Simulation summary

Nb2C, (010) film, about 8 Å thick by HSE06 (remark: doubtful: this k-mesh is coarse for a metal) -> work function 3.2 eV
Ir3Rh in P4/mmm, neutral Ir vacancy (next to 8 Ir and 4 Rh), 32-atom cell by MVS -> density of states within about 0.4 eV of the Fermi level 0.971 states/eV per atom